{"compound": "chlorinated rutile TiO2(110), with 2.6 terminal Cl and 2.6 bridging Cl per nm²", "system": "surface Ti atom (bonded to 5 O, and to O of the adsorbate; 2.5 Å below the adsorbate-free surface's top heavy atom) beside intact adsorbed EtOH, adsorbed at a surface density of 0.87 × 10¹⁴ per cm²", "method": "r2SCAN+rVV10", "smallest bonded Ti–O distance [Å]": 1.91, "largest bonded Ti–O distance [Å]": 1.97, "interatomic distance of the Ti-O bond (substrate to adsorbate) [Å]": 2.07}